Simulation summary

scandium indium yttrium nitride (Sc2InY2N5) (Immm, #71), (010) slab, 7.0 Å film
functional: GGA-PBEsol
average nearest-neighbor distance: 2.255 Å
film thickness (nucleus to nucleus): 4.712 Å
shortest interatomic contact: 2.200 Å

intermetallic Fe3CoPdNi (Cm, #8), (010) slab, 7.2 Å film
functional: GGA-PBEsol
average nearest-neighbor distance: 2.424 Å
film thickness (nucleus to nucleus): 5.581 Å
shortest interatomic contact: 2.375 Å

potassium indium telluride (KInTe2) (I4/mcm, #140), (101) slab, 11.3 Å film
functional: GGA-PBE
average nearest-neighbor distance: 2.978 Å
film thickness (nucleus to nucleus): 9.832 Å
shortest interatomic contact: 2.652 Å

strontium cobalt germanide (SrCo2Ge2) (I4/mmm, #139), (101) slab, 11.2 Å film
functional: GGA-PBEsol
average nearest-neighbor distance: 2.402 Å
film thickness (nucleus to nucleus): 10.34 Å
shortest interatomic contact: 2.176 Å

Hf2TiCN2 (Imm2), (010) surface, 4.5 Å film
functional: GGA-PBE
average nearest-neighbor distance: 2.168 Å
film thickness (nucleus to nucleus): 2.414 Å
shortest interatomic contact: 2.142 Å

niobium selenide (NbSe2) (P63/mmc, #194), two-dimensional crystal, 3 layers
functional: PBE+D3(BJ)
average nearest-neighbor distance: 2.596 Å
geometric thickness (center to center of the outermost atoms): 16.05 Å
mean layer spacing: 6.336 Å

tin platinum sulfide (SnPtS4), two-dimensional crystal
functional: r²SCAN
average nearest-neighbor distance: 2.426 Å
geometric thickness (center to center of the outermost atoms): 2.798 Å
lattice constant a: 3.607 Å
lattice constant b: 6.229 Å
average distance between S and its 3 nearest neighbours: 2.481 Å

intermetallic Ni2Cu5 (C2/m, #12), (100) slab, 12.4 Å film
functional: r²SCAN
average nearest-neighbor distance: 2.459 Å
film thickness (nucleus to nucleus): 11.64 Å
shortest interatomic contact: 2.392 Å

In2PAs (P3m1, #156), (11-20) slab, 6.4 Å film
functional: GGA-PBE
average nearest-neighbor distance: 2.581 Å
film thickness (nucleus to nucleus): 4.857 Å
shortest interatomic contact: 2.525 Å

titanium tin antimonide (Ti3Sn2Sb2) (C2/m, #12), (001) slab, 10.7 Å film
functional: GGA-PBEsol
average nearest-neighbor distance: 2.735 Å
film thickness (nucleus to nucleus): 9.483 Å
shortest interatomic contact: 2.706 Å

AlZr (P-6m2), (11-20) surface, 10.8 Å film
functional: GGA-PBE
average nearest-neighbor distance: 2.872 Å
film thickness (nucleus to nucleus): 9.128 Å
shortest interatomic contact: 2.772 Å

yttrium scandium nitride (YSc2N3) (P-3m1, #164), (10-10) slab, 5.7 Å film
functional: GGA-PBE
average nearest-neighbor distance: 2.034 Å
film thickness (nucleus to nucleus): 4.184 Å
shortest interatomic contact: 1.991 Å